Simulation summary

| formula | symmetry | case | method | cleavage energy [J m-2] |
|---|---|---|---|---|
| rhenium silver chloride (ReAg2Cl6) | R-3, No. 148 | atomically thin sheet, layer count 2 | rev-vdW-DF2 | 0.28 |
| AgBiPCl | R3m, No. 160 | atomically thin sheet, layer count 2 | r²SCAN+D3(BJ) | 1.30 |
| 3R-molybdenum disulphide | R3m, No. 160 | atomically thin sheet, layer count 3 | PBE+D3(BJ) | 0.55 |
| SnSSe | Cm, No. 8 | atomically thin sheet, thickness 1 layer | PBE+D3(BJ) | 0.33 |